Calculated properties

We ran r²SCAN+rVV10 on cubic InLaFr₂Br₆ (Fm3̄m) and found that its enthalpy of formation is -1.8 eV/atom.
When orthorhombic Al₂Pt₃Pd₃ (Pmmm) is calculated with r2SCAN meta-GGA, the enthalpy of formation is -0.7 eV/atom.
When tetragonal Cu₃Pd₄Si (I4/mmm) is calculated with r2SCAN meta-GGA, the enthalpy of formation is -0.3 eV/atom.
When TaI2Br2 (Immm) is calculated with r²SCAN+rVV10, the enthalpy of formation is -0.8 eV/atom.